Simulation summary

Q: What does HSE06 with spin-orbit coupling where it matters, over all directions give for AuPO4 (space group C2/c)?
A: The electron effective mass is 4.51 m_0.

Task: estimate the r²SCAN, without spin-orbit coupling, over all directions result for Mg5SeS4 (space group I4/mmm).
Answer: electron effective mass 0.36 m_0

Task: estimate the DFT-r2SCAN result for Na$_3$Mg$_2$SbS$_6$ (space group C2/m).
Answer: electron effective mass 1.08 m_0

Q: What does HSE06 with spin-orbit coupling where it matters, over all directions give for MgZnSnO$_4$ (space group P4$_3$22) (carriers: electrons)?
A: The electron effective mass is 0.31 m_0.

Task: estimate the HSE06 with spin-orbit coupling where it matters, over all directions result for InOF (space group Pmn2$_1$).
Answer: electron effective mass 0.30 m_0

Q: What does r²SCAN+rVV10 give for NaScSnO$_4$ (space group Pmc2$_1$)?
A: The electron effective mass is 0.42 m_0.

Q: What does HSE06 with spin-orbit coupling where it matters, over all directions give for Ba2YNbO6 (space group Fm-3m)?
A: The electron effective mass is 0.77 m_0.

Q: What does r²SCAN, without spin-orbit coupling, over all directions give for BaThO3 (space group Pm-3m)?
A: The electron effective mass is 0.62 m_0.

Q: What does r²SCAN, without spin-orbit coupling, over all directions give for Au$_7$PS$_6$ (space group P2$_1$3)?
A: The electron effective mass is 4.10 m_0.

Q: What does HSE06 with spin-orbit coupling where it matters, over all directions give for LuGa(BO$_3$)$_2$ (space group R$\bar{3}$)?
A: The electron effective mass is 0.60 m_0.

Task: estimate the r²SCAN+rVV10, without spin-orbit coupling, over all directions result for wurtz-stannite Li$_2$CdGeO$_4$.
Answer: electron effective mass 0.37 m_0

Task: estimate the HSE06 with spin-orbit coupling where it matters, over all directions result for MgAl$_2$O$_4$ spinel.
Answer: electron effective mass 0.39 m_0

Q: What does HSE06 with spin-orbit coupling where it matters, over all directions give for Sr$_2$ZnUO$_6$ (space group P2$_1$/c) (remark: or more)?
A: The electron effective mass is 50.00 m_0.

Q: What does HSE06 with spin-orbit coupling where it matters, over all directions give for zircon-type YAsO4 (space group I41/amd)?
A: The electron effective mass is 0.48 m_0.

Task: estimate the r²SCAN+rVV10, without spin-orbit coupling, over all directions result for Sr$_2$CaZr$_3$O$_9$ (space group P4/mmm).
Answer: electron effective mass 0.56 m_0

Q: What does HSE06 without spin-orbit coupling, over all directions give for Ba$_8$Ti$_3$Nb$_4$O$_{24}$ (space group P$\bar{3}$m1) (carriers: electrons)?
A: The electron effective mass is 1.58 m_0.